DFT results

We ran PBE0-D3(BJ)/SMD//B3LYP-D4 on the aqueous cleavage of the Si-Si bond of SiH(OH)-SiH2 in the ring SiH(OH)(SiH2)4 (a cluster model of amorphous silicon) by OH⁻ (3 further explicit waters, etchant at 1 mol/L, direct path with no adduct) (remark: this method missed its lab check) and found that its complexation free energy at 25 °C (reactant complex minus separated reactants) is -15.7 kJ/mol, its Gibbs energy of activation Δ‡G at 25 °C for step 1 (silicon–oxygen bond formation, silicon–silicon bond cleavage and hydrogen transfer) referenced to the separated reactants is 62.3 kJ/mol, its G(intermediate) − G(separated reactants) at 25 °C (bond broken, new group on the center) is -21.9 kJ/mol, its Gibbs free energy change from the isolated reactants to the second transition state (hydrogen transfer) at 25 °C is -14.0 kJ/mol and its ΔG of the product complex vs. separated reactants (25 °C) is -91.5 kJ/mol.
When the aqueous cleavage of the Si-H bond of SiH(SiH3)2-H (a cluster model of silicon) by HF2⁻ (6 further explicit waters, etchant at 1 mol/L, associative path) is calculated with r2SCAN-D4/SMD//B3LYP-D4 (remark: this method missed its lab check), the complexation free energy at 25 °C (reactant complex minus separated reactants) is 32.1 kJ/mol, the Gibbs free energy of the first transition state (Si-F bond formation) relative to the separated reactants at 25 °C is 85.4 kJ/mol, the relative Gibbs energy of the intermediate adduct (25 °C, separated reactants taken as zero) is 72.3 kJ/mol, the free energy of the second transition state (Si–H bond breaking and hydrogen transfer) with respect to the isolated reactants at 25 °C is 79.4 kJ/mol and the ΔG of the product complex vs. separated reactants (25 °C) is -25.5 kJ/mol.
We ran LC-ωPBE-D3(BJ)/SMD//B3LYP-D4 on neutral Si–O bond hydrolysis in Si(OSiH3)3–OSiH3 (SiO2 cluster model) in water (3 further explicit waters, in pure water, associative path) (remark: this method missed its lab check) and found that its complexation free energy at 25 °C (reactant complex minus separated reactants) is 30.0 kJ/mol, its relative free energy ΔG of the adduct IM1 at 25 °C (separated reactants taken as zero) is 63.2 kJ/mol, its second-intermediate free energy referenced to the free reactants (adduct, 25 °C) is 86.8 kJ/mol and its ΔG of the product complex vs. separated reactants (25 °C) is 29.9 kJ/mol.
When the aqueous cleavage of the Si-N bond of Si(OH)3-NHBH2 (a cluster model of SiBN) by water (helped by H3PO4) (3 further explicit waters, etchant at 1 mol/L, direct path with no adduct) is calculated with ωB97M-V/SMD//B3LYP-D4 (remark: this method missed its lab check), the complexation free energy at 25 °C (reactant complex minus separated reactants) is 27.3 kJ/mol, the ΔG_TS vs. isolated reactants (Si–O formation + Si–N scission, T = 25 °C) is 93.0 kJ/mol and the ΔG of the product complex vs. separated reactants (25 °C) is -16.0 kJ/mol.
When the reaction of H3O⁺(aq) with the ZrO2 model cluster Zr(OH)2F-OZr(OH)3 that hydrolyzes the Zr–O bond (3 further explicit waters, etchant at 1 mol/L, hydrolysis) is calculated with r2SCAN-D4/SMD//B3LYP-D4 (remark: this method missed its lab check; includes the metal's uptake of water; the metal may hold too few waters; forms with a further bridge, which can be much lower, were left out), the complexation free energy at 25 °C (reactant complex minus separated reactants) is -103.7 kJ/mol, the activation free energy ΔG‡ for breaking the Zr-O bond at 25 °C (referenced to infinitely separated reactants) is -49.6 kJ/mol and the ΔG of the product complex vs. separated reactants (25 °C) is -74.1 kJ/mol.
When the aqueous cleavage of the Si-N bond of Si(OH)3-NHSiH3 (a cluster model of silicon nitride) by NH2OH (by its O) (3 further explicit waters, etchant at 1 mol/L, associative path) is calculated with LC-ωPBE-D3(BJ)/SMD//B3LYP-D4 (remark: this method missed its lab check), the complexation free energy at 25 °C (reactant complex minus separated reactants) is 15.7 kJ/mol, the Gibbs free energy of the first transition state (Si-O bond formation) relative to the separated reactants at 25 °C is 79.0 kJ/mol, the relative free energy ΔG of the adduct IM1 at 25 °C (separated reactants taken as zero) is 49.6 kJ/mol, the Gibbs free energy change from the isolated reactants to the second transition state (hydrogen transfer) at 25 °C is 49.2 kJ/mol, the second-intermediate free energy referenced to the free reactants (adduct, 25 °C) is 37.5 kJ/mol and the Gibbs energy ΔG of the Si–N bond-breaking transition state TS3 at 25 °C referenced to infinitely separated reactants is 44.2 kJ/mol.
We ran r2SCAN-D4/SMD//B3LYP-D4 on Ge–H bond rupture in aqueous medium with F⁻ as the etching species (SiGe represented by the cluster GeH2(SiH3)–H) (3 further explicit waters, etchant at 1 mol/L, direct path with no adduct) (remark: this method missed its lab check) and found that its complexation free energy at 25 °C (reactant complex minus separated reactants) is 33.2 kJ/mol, its free energy barrier measured from the isolated reactants at 25 °C for forming Ge–F and breaking Ge–H with H transfer is 162.6 kJ/mol and its ΔG of the product complex vs. separated reactants (25 °C) is 48.8 kJ/mol.
When neutral Sn–O bond hydrolysis in Sn(OH)3–OSn(OH)3 (SnO2 cluster model) in water (2 further explicit waters, in pure water, hydrolysis) is calculated with ωB97M-V/SMD//B3LYP-D4 (remark: this method missed its lab check; includes the metal's uptake of water; the metal may hold too few waters; forms with a further bridge, which can be much lower, were left out), the complexation free energy at 25 °C (reactant complex minus separated reactants) is -73.4 kJ/mol and the ΔG of the product complex vs. separated reactants (25 °C) is -30.9 kJ/mol.
When the aqueous cleavage of the Si-O bond of Si(OH)3-OSi(OH)3 (a cluster model of SiO2) by HF2⁻ (3 further explicit waters, etchant at 1 mol/L, associative path) is calculated with DLPNO-CCSD(T)/CBS//B3LYP-D4 plus ωB97M-V/SMD solvation (remark: this method missed its lab check), the complexation free energy at 25 °C (reactant complex minus separated reactants) is -3.6 kJ/mol, the ΔG‡(TS1) vs. separated reactants (Si–F formation + H transfer, 25 °C) is 48.0 kJ/mol, the relative free energy ΔG of the adduct IM1 at 25 °C (separated reactants taken as zero) is 25.3 kJ/mol, the Gibbs free energy change from the isolated reactants to the second transition state (hydrogen transfer) at 25 °C is 32.9 kJ/mol, the second-intermediate free energy referenced to the free reactants (adduct, 25 °C) is 30.2 kJ/mol and the Gibbs energy ΔG of the Si–O bond-breaking transition state TS3 at 25 °C referenced to infinitely separated reactants is 38.5 kJ/mol.
When the aqueous cleavage of the B-N bond of B(OH)2-NHSiH3 (a cluster model of SiBN) by HF (3 further explicit waters, etchant at 1 mol/L, associative path) is calculated with ωB97M-V/C-PCM//B3LYP-D4 (remark: this method missed its lab check), the complexation free energy at 25 °C (reactant complex minus separated reactants) is 24.2 kJ/mol, the ΔG‡(TS1) vs. separated reactants (B–F formation + H transfer, 25 °C) is 80.4 kJ/mol, the relative free energy ΔG of the adduct IM1 at 25 °C (separated reactants taken as zero) is 56.7 kJ/mol, the TS2 free energy vs. free reactants (2 H transfers, 25 °C) is 59.4 kJ/mol, the second-intermediate free energy referenced to the free reactants (adduct, 25 °C) is -1.0 kJ/mol and the Gibbs energy ΔG of the B–N bond-breaking transition state TS3 at 25 °C referenced to infinitely separated reactants is 10.9 kJ/mol.
We ran ωB97M-V/SMD//B3LYP-D4 on the H3O⁺-assisted cleavage of the Si–N bond of Si(NHSiH3)(OH)2-NHSiH3 (a Si3N4 model cluster) by HF in water (3 further explicit waters, etchant at 1 mol/L, its parts already together, associative path) (remark: this method missed its lab check) and found that its complexation free energy at 25 °C (reactant complex minus separated reactants) is 5.9 kJ/mol, its Gibbs free energy of the first transition state (Si-F bond formation) relative to the separated reactants at 25 °C is 27.3 kJ/mol, its relative free energy ΔG of the adduct IM1 at 25 °C (separated reactants taken as zero) is -21.5 kJ/mol, its Gibbs free energy change from the isolated reactants to the second transition state (hydrogen transfer) at 25 °C is -0.9 kJ/mol, its second-intermediate free energy referenced to the free reactants (adduct, 25 °C) is -48.2 kJ/mol and its ΔG of the product complex vs. separated reactants (25 °C) is -67.9 kJ/mol.
When the aqueous oxidation of the Ge-Si bond of GeH-Si at a corner of a ten-atom cage cut from silicon and capped with H, as on a (111) face, with Si elsewhere (a cluster model of SiGe) by H2O2 (3 further explicit waters, etchant at 1 mol/L, multistep oxidation) is calculated with PBE0-D3(BJ)/SMD//B3LYP-D4 (remark: this method missed its lab check), the complexation free energy at 25 °C (reactant complex minus separated reactants) is 24.7 kJ/mol, the ΔG (separated reactants → intermediate, bond uncleaved, T = 25 °C) is 91.8 kJ/mol, the Gibbs energy of the second transition state relative to the separated reactants (Ge-O forms, Ge-Si breaks, O-O breaks and 2 H transfers, 25 °C) is 108.7 kJ/mol and the ΔG of the product complex vs. separated reactants (25 °C) is -358.3 kJ/mol.
When aqueous-phase scission of the niobium–oxygen bond in NbO(OH)2-ONbO(OH)2 (a molecular model for Nb2O5) by HCl (3 further explicit waters, etchant at 1 mol/L, its parts already together, a path on which the metal first binds the new group) is calculated with PBE0-D3(BJ)/SMD//B3LYP-D4 (remark: this method missed its lab check; includes the metal's uptake of water; the metal may hold too few waters; forms with a further bridge, which can be much lower, were left out), the complexation free energy at 25 °C (reactant complex minus separated reactants) is -19.9 kJ/mol, the Gibbs free energy of the first transition state (Nb-Cl bond formation) relative to the separated reactants at 25 °C is -5.1 kJ/mol, the relative free energy ΔG of IM1 at 25 °C (bond still intact, new ligand other than water at the metal centre, separated reactants taken as zero) is -27.7 kJ/mol, the TS2 free energy vs. free reactants (2 H transfers, 25 °C) is 15.8 kJ/mol, the second-intermediate free energy referenced to the free reactants (bond not yet broken, entering group other than water bonded to the metal, 25 °C) is -7.8 kJ/mol and the Gibbs energy ΔG of the Nb–O bond-breaking transition state TS3 at 25 °C referenced to infinitely separated reactants is 12.5 kJ/mol.
When aqueous-phase scission of the germanium–silicon bond in Ge(GeH3)(SiH3)(OH)-SiH3 (a molecular model for SiGe) by HF (3 further explicit waters, etchant at 1 mol/L, direct path with no adduct) is calculated with r2SCAN-D4/SMD//B3LYP-D4 (remark: this method missed its lab check), the complexation free energy at 25 °C (reactant complex minus separated reactants) is 14.4 kJ/mol, the free-energy barrier from the separated reactants at 25 °C for forming Ge–F and breaking Ge–Si with 2 H transfers is 146.6 kJ/mol and the ΔG of the product complex vs. separated reactants (25 °C) is -1.1 kJ/mol.
We ran ωB97M-V/SMD//B3LYP-D4 on the rupture of the Ge–N bond of Ge(OH)3-NH2 (a molecular model of the oxidised surface of germanium nitride) by the OH⁻ anion in water (3 further explicit waters, etchant at 1 mol/L, associative path) (remark: this method missed its lab check) and found that its complexation free energy at 25 °C (reactant complex minus separated reactants) is -0.6 kJ/mol, its ΔG‡(TS1) vs. separated reactants (Ge–O formation + H transfer, 25 °C) is 27.9 kJ/mol, its relative free energy ΔG of the adduct IM1 at 25 °C (separated reactants taken as zero) is -7.9 kJ/mol, its Gibbs free energy change from the isolated reactants to the second transition state (hydrogen transfer) at 25 °C is 14.1 kJ/mol, its second-intermediate free energy referenced to the free reactants (adduct, 25 °C) is -2.1 kJ/mol and its Gibbs free energy of TS3 (H transfer) relative to the separated reactants at 25 °C is -1.0 kJ/mol.
When the aqueous oxidation of the Si-Si bond of SiF-Si across the dimer of a nine-atom cage cut from Si(100) and capped with H (a cluster model of silicon) by H2O2 (3 further explicit waters, etchant at 1 mol/L, multistep oxidation) is calculated with LC-ωPBE-D3(BJ)/SMD//B3LYP-D4 (remark: this method missed its lab check), the complexation free energy at 25 °C (reactant complex minus separated reactants) is 32.3 kJ/mol, the relative Gibbs energy of the intermediate adduct (25 °C, separated reactants taken as zero) is 81.6 kJ/mol, the relative free energy ΔG of transition state 2 (2 H transfers accompanying Si–O formation and rupture of Si–Si and O–O) at 25 °C with the separated reactants taken as zero is 105.5 kJ/mol and the ΔG of the product complex vs. separated reactants (25 °C) is -473.5 kJ/mol.
We ran DLPNO-CCSD(T)/CBS//B3LYP-D4 plus ωB97M-V/SMD solvation on the aqueous cleavage of the Si-Si bond of Si(OH)3-SiH2OH (a cluster model of silicon) by F⁻ (3 further explicit waters, etchant at 1 mol/L, associative path) (remark: this method missed its lab check) and found that its complexation free energy at 25 °C (reactant complex minus separated reactants) is 13.2 kJ/mol, its Gibbs free energy of the first transition state (Si-F bond formation) relative to the separated reactants at 25 °C is 41.3 kJ/mol, its relative free energy ΔG of the adduct IM1 at 25 °C (separated reactants taken as zero) is 26.1 kJ/mol, its Gibbs energy change from the separated reactants to transition state 2 (Si–Si bond scission) at 25 °C is 62.9 kJ/mol, its Gibbs free energy of the second intermediate (bond cleaved, new group on the central atom) relative to the separated reactants at 25 °C is 35.4 kJ/mol and its Gibbs free energy of TS3 (H transfer) relative to the separated reactants at 25 °C is 41.9 kJ/mol.
We ran LC-ωPBE-D3(BJ)/SMD//B3LYP-D4 on the aqueous cleavage of the Hf-O bond of Hf(OH)3-OTi(OH)3 (a cluster model of doped or mixed HfO2) by HCl (3 further explicit waters, etchant at 1 mol/L, its parts already together, a path on which the metal first binds the new group) (remark: this method missed its lab check; includes the metal's uptake of water; the metal may hold too few waters; forms with a further bridge, which can be much lower, were left out) and found that its complexation free energy at 25 °C (reactant complex minus separated reactants) is -89.4 kJ/mol, its Gibbs free energy of the first transition state (Hf-Cl bond formation) relative to the separated reactants at 25 °C is -50.4 kJ/mol, its relative free energy ΔG of IM1 at 25 °C (bond still intact, new ligand other than water at the metal centre, separated reactants taken as zero) is -88.0 kJ/mol, its Gibbs free energy change from the isolated reactants to the second transition state (hydrogen transfer) at 25 °C is -43.9 kJ/mol, its second-intermediate free energy referenced to the free reactants (bond not yet broken, entering group other than water bonded to the metal, 25 °C) is -65.3 kJ/mol and its Gibbs energy ΔG of the Hf–O bond-breaking transition state TS3 at 25 °C referenced to infinitely separated reactants is -11.3 kJ/mol.
We ran ωB97M-V/SMD//B3LYP-D4 on the aqueous oxidation of the Ge-H bond of Ge(GeH3)3-H (a cluster model of germanium) by HO2⁻ (3 further explicit waters, etchant at 1 mol/L, one-step oxidation) (remark: this method missed its lab check) and found that its complexation free energy at 25 °C (reactant complex minus separated reactants) is 14.1 kJ/mol and its ΔG of the product complex vs. separated reactants (25 °C) is -329.7 kJ/mol.
When the aqueous cleavage of the Si-N bond of Si(OH)3-N(SiH3)2 (a cluster model of silicon nitride) by water (helped by HF) (3 further explicit waters, etchant at 1 mol/L, associative path) is calculated with r2SCAN-D4/SMD//B3LYP-D4 (remark: this method missed its lab check), the complexation free energy at 25 °C (reactant complex minus separated reactants) is 12.3 kJ/mol, the Gibbs free energy of the first transition state (Si-O bond formation) relative to the separated reactants at 25 °C is 77.3 kJ/mol, the relative Gibbs energy of the intermediate adduct (25 °C, separated reactants taken as zero) is 53.4 kJ/mol and the ΔG of the product complex vs. separated reactants (25 °C) is -9.0 kJ/mol.
When the oxidation of the In–P bond in the InP cluster model In(OH)2(H2O)-PH2 by H2O2 in aqueous solution (3 further explicit waters, etchant at 1 mol/L, multistep oxidation) is calculated with PBE0-D3(BJ)/SMD//B3LYP-D4 (remark: this method missed its lab check; includes the metal's uptake of water; the metal may hold too few waters), the complexation free energy at 25 °C (reactant complex minus separated reactants) is -18.3 kJ/mol, the Gibbs energy of the first transition state relative to the separated reactants (P-O forms, O-O breaks and 2 H transfers, 25 °C) is 91.3 kJ/mol, the Gibbs energy of the first intermediate relative to the separated reactants (with the bond whole and no new group other than water on the metal after the oxidant has split, 25 °C) is -301.6 kJ/mol, the Gibbs energy of the second intermediate relative to the separated reactants (with the bond whole and no new group other than water on the metal after the oxidant has split, 25 °C) is -324.6 kJ/mol, the Gibbs energy of the third activated complex (In-O bond forming) minus the summed Gibbs energies of the individual reactants at 25 °C is -309.9 kJ/mol and the Gibbs energy of the third intermediate relative to the separated reactants (with the bond whole and a new group other than water on the metal after the oxidant has split, 25 °C) is -325.2 kJ/mol.
When the aqueous cleavage of the Si-F bond of Si(OSiH3)3-F (a cluster model of fluorinated SiO2) by H3PO4 (3 further explicit waters, etchant at 1 mol/L, associative path) is calculated with ωB97M-V/C-PCM//B3LYP-D4 (remark: this method missed its lab check), the complexation free energy at 25 °C (reactant complex minus separated reactants) is 30.6 kJ/mol, the relative Gibbs energy of the intermediate adduct (25 °C, separated reactants taken as zero) is 54.6 kJ/mol, the Gibbs free energy of TS2 (Si–F bond cleavage with H transfer) relative to the separated reactants at 25 °C is 78.6 kJ/mol and the ΔG of the product complex vs. separated reactants (25 °C) is 52.1 kJ/mol.
We ran ωB97M-V/C-PCM//B3LYP-D4 on Si–O bond cleavage in Si(OH)2F-OSi(OH)3 (a cluster model of SiO2) by H2PO4⁻ in aqueous solution (3 further explicit waters, etchant at 1 mol/L, associative path) (remark: this method missed its lab check) and found that its complexation free energy at 25 °C (reactant complex minus separated reactants) is -28.5 kJ/mol, its Gibbs free energy of the first transition state (Si-O bond formation) relative to the separated reactants at 25 °C is 1.4 kJ/mol, its relative Gibbs energy of the intermediate adduct (25 °C, separated reactants taken as zero) is -7.0 kJ/mol, its Gibbs free energy of TS2 (Si–O bond cleavage with H transfer) relative to the separated reactants at 25 °C is 28.0 kJ/mol and its ΔG of the product complex vs. separated reactants (25 °C) is -4.4 kJ/mol.
When the aqueous oxidation of the Si-C bond of Si(OH)3-CH2SiH3 (a cluster model of SiC or SiCO) by peracetic acid (3 further explicit waters, etchant at 1 mol/L, multistep oxidation) is calculated with ωB97M-V/SMD//B3LYP-D4 (remark: this method missed its lab check), the complexation free energy at 25 °C (reactant complex minus separated reactants) is 15.4 kJ/mol, the ΔG‡(TS1) vs. separated reactants (Si–O formation + H transfer, 25 °C) is 99.2 kJ/mol, the relative Gibbs energy of the intermediate adduct (25 °C, separated reactants taken as zero) is 54.9 kJ/mol and the ΔG of the product complex vs. separated reactants (25 °C) is -301.0 kJ/mol.
We ran PBE0-D3(BJ)/SMD//B3LYP-D4 on the aqueous-phase reaction of H2F3⁻ with SiH(SiH3)2-SiH3 (Si cluster model) that breaks the Si-Si bond (3 further explicit waters, etchant at 1 mol/L, associative path) (remark: this method missed its lab check) and found that its complexation free energy at 25 °C (reactant complex minus separated reactants) is 32.4 kJ/mol, its relative Gibbs free energy of TS1 (Si-F bond forming and 3 H transfers, 25 °C, separated reactants set to zero) is 78.7 kJ/mol, its relative Gibbs energy of the intermediate adduct (25 °C, separated reactants taken as zero) is 73.6 kJ/mol, its Gibbs free energy of TS2 (Si–Si cleavage with 2 H transfers) relative to the separated reactants at 25 °C is 119.7 kJ/mol and its ΔG of the product complex vs. separated reactants (25 °C) is -11.4 kJ/mol.
When the aqueous cleavage of the Si-O bond of Si(OH)F2-OSiH3 (a cluster model of SiO2) by F⁻ (6 further explicit waters, etchant at 1 mol/L, associative path) is calculated with r2SCAN-D4/SMD//B3LYP-D4 (remark: this method missed its lab check), the complexation free energy at 25 °C (reactant complex minus separated reactants) is 1.0 kJ/mol, the relative free energy ΔG of the adduct IM1 at 25 °C (separated reactants taken as zero) is -18.2 kJ/mol, the Gibbs free energy of TS2 (Si–O bond formation) relative to the separated reactants at 25 °C is 8.5 kJ/mol, the second-intermediate free energy referenced to the free reactants (adduct, 25 °C) is -4.4 kJ/mol, the relative free energy ΔG of the adduct INT3 at 25 °C with the separated reactants as reference is 23.1 kJ/mol and the ΔG of adduct intermediate IM4 with respect to the separate reactants at 25 °C is 14.3 kJ/mol.
When the aqueous cleavage of the Ge-Ge bond of Ge(GeH3)(OH)2-GeH3 (a cluster model of germanium) by HF with acetic acid (3 further explicit waters, etchant at 1 mol/L, its parts already together, associative path) is calculated with r2SCAN-D4/SMD//B3LYP-D4 (remark: this method missed its lab check), the complexation free energy at 25 °C (reactant complex minus separated reactants) is 6.2 kJ/mol, the relative Gibbs free energy of TS1 (Ge-F bond forming and 2 H transfers, 25 °C, separated reactants set to zero) is 43.9 kJ/mol, the relative free energy ΔG of the adduct IM1 at 25 °C (separated reactants taken as zero) is 7.6 kJ/mol, the TS2 free energy referenced to the infinitely separated reactants (Ge–Ge bond rupture and H transfer, 25 °C) is 123.2 kJ/mol, the Gibbs free energy of the second intermediate (bond cleaved, new group on the central atom) relative to the separated reactants at 25 °C is 112.0 kJ/mol and the free energy of the third transition state (2 hydrogen transfers) relative to the isolated reactants at 25 °C is 112.6 kJ/mol.
When H3PO4-induced Si–N scission of Si(OSiH3)2(OH)-NHSiH3 (SiON cluster model) in water (3 further explicit waters, etchant at 1 mol/L, associative path) is calculated with LC-ωPBE-D3(BJ)/SMD//B3LYP-D4 (remark: this method missed its lab check), the complexation free energy at 25 °C (reactant complex minus separated reactants) is 25.4 kJ/mol, the Gibbs free energy of the first transition state (Si-O bond formation) relative to the separated reactants at 25 °C is 37.6 kJ/mol, the relative Gibbs energy of the intermediate adduct (25 °C, separated reactants taken as zero) is 7.1 kJ/mol, the G_rel(TS2) at 25 °C (Si–N bond rupture, isolated reactants = 0) is 16.1 kJ/mol and the ΔG of the product complex vs. separated reactants (25 °C) is -33.2 kJ/mol.
When the aqueous oxidation of the Si-Si bond of Si(OSiH3)2(SiH3)-SiH3 (a cluster model of silicon under its native oxide) by HO2⁻ (3 further explicit waters, etchant at 1 mol/L, multistep oxidation) is calculated with PBE0-D3(BJ)/SMD//B3LYP-D4 (remark: this method missed its lab check), the complexation free energy at 25 °C (reactant complex minus separated reactants) is 24.5 kJ/mol, the relative Gibbs energy of the intermediate adduct (25 °C, separated reactants taken as zero) is -1.6 kJ/mol, the relative Gibbs energy of TS2 at 25 °C (forming Si–O, breaking Si–Si and O–O, separated reactants = 0) is 9.1 kJ/mol and the ΔG of the product complex vs. separated reactants (25 °C) is -532.4 kJ/mol.
When the aqueous cleavage of the Ge-Si bond of GeH2(SiH3)-SiH3 (a cluster model of SiGe) by HF with H3O⁺ (3 further explicit waters, etchant at 1 mol/L, its parts already together, direct path with no adduct) is calculated with r2SCAN-D4/SMD//B3LYP-D4 (remark: this method missed its lab check), the complexation free energy at 25 °C (reactant complex minus separated reactants) is 32.3 kJ/mol, the G(TS1) − G(separated reactants) at 25 °C (forming Ge–F and breaking Ge–Si with H transfer) is 243.1 kJ/mol, the G(intermediate) − G(separated reactants) at 25 °C (bond broken, new group on the center) is 242.4 kJ/mol, the Gibbs free energy change from the isolated reactants to the second transition state (hydrogen transfer) at 25 °C is 244.3 kJ/mol and the ΔG of the product complex vs. separated reactants (25 °C) is 26.2 kJ/mol.
We ran ωB97M-V/C-PCM//B3LYP-D4 on Si(OSiH3)(GeH3)2-GeH3 + HF2⁻(aq) (Si–Ge cleavage, cluster model of SiGe under native oxide) (3 further explicit waters, etchant at 1 mol/L, associative path) (remark: this method missed its lab check) and found that its complexation free energy at 25 °C (reactant complex minus separated reactants) is 44.3 kJ/mol, its relative Gibbs free energy of TS1 (Si-F bond forming and 2 H transfers, 25 °C, separated reactants set to zero) is 51.8 kJ/mol, its relative free energy ΔG of the adduct IM1 at 25 °C (separated reactants taken as zero) is 38.4 kJ/mol, its Gibbs free energy of the second intermediate (bond cleaved, new group on the central atom) relative to the separated reactants at 25 °C is 49.5 kJ/mol, its G(TS3) − ΣG(isolated reactants) for Si–F bond making with H transfer at 25 °C is 58.3 kJ/mol and its ΔG(isolated reactants → IM3) at 25 °C (bond broken and new group on the center in IM3) is 52.4 kJ/mol.
When the splitting of the silicon–hydrogen bond of Si(GeH3)(SiH3)2–H (a cluster mimicking SiGe) by the HF2⁻ anion in water (3 further explicit waters, etchant at 1 mol/L, direct path with no adduct) is calculated with ωB97M-V/C-PCM//B3LYP-D4 (remark: this method missed its lab check), the complexation free energy at 25 °C (reactant complex minus separated reactants) is 42.5 kJ/mol, the free energy barrier measured from the isolated reactants at 25 °C for forming Si–F and breaking Si–H with H transfer is 97.9 kJ/mol and the ΔG of the product complex vs. separated reactants (25 °C) is -32.6 kJ/mol.